At the MACE-MPA-0 (machine-learned potential) level, Ti2Cr (I4/mmm) (ε_biax = +1.5% in the (001) plane) shows an average volume per atom of 15.1 A^3/atom. At the MACE-MPA-0 (machine-learned potential) level, Cd4HgSe2Te3 (R3m) shows an average volume per atom of 34.2 A^3/atom. At the HSE level, KTlCl4 (I4_1/a) shows a calculated electronic band gap of 3.87 eV. According to HSE06+D3(BJ), C14H8S6 (P21/c) (at 3 GPa) (remark: doubtful: the cell isn't fully relaxed; without LO-TO splitting) has a highest-frequency Γ mode without LO–TO splitting of 3330 1/cm. According to r²SCAN, Ba3La6CoIr2 (P-31m) has a DOS within ~0.4 eV of E_F of 1.011 states/eV per atom. At the PBEsol+DMFT level, HfFe2Al (Fm-3m) (+2% uniaxial strain along [110], other dimensions held) shows a highest long-lived on-site d-electron moment in the paramagnetic (PM) phase of 0.492 Bohr magnetons, a maximum instantaneous local moment of a d shell of 1.735 Bohr magnetons and a quasiparticle mass enhancement of 1.595. At the DFT-LDA level, ordered Mg0.25Hg0.75S (R3m) (biaxially strained by +4.5% in the (11-20) plane, cell otherwise fixed) shows a strain energy of 40.55 meV atom⁻¹ and a mean in-plane stress (negative in compression) of 5.469 GPa. At the optB88-vdW level, HfZrCu2Ga2 (P-6m2) (ε_[0001] = +0.5%, uniaxial) shows a DOS within ~0.4 eV of E_F of 0.676 states/eV per atom. At the GGA-PBEsol level, Ag3GaTe4 (I-42m) shows a formation energy from the elements of -0.06 eV per atom. At the GGA-PBEsol level, Ti4GaC2O (P-6m2) shows a DOS within ~0.2 eV of E_F of 0.368 states/eV per atom, an isotropic shear modulus μ (Hill approximation) of 136.2 GPa, an aggregate Young's modulus Y (VRH) of 328.7 GPa, a C11 of 388.9 GPa, a C12 of 90.02 GPa and a C13 of 92.36 GPa. According to r²SCAN, InGa5B2P8 (R3m) (ε_[0001] = +0.8%, uniaxial) has an average volume per atom of 18.8 A^3/atom. According to HSE, SrReF6 (R-3m) (remark: doubtful: two programs disagree under PBEsol) has an effective mass of electrons of 4.55 mₑ.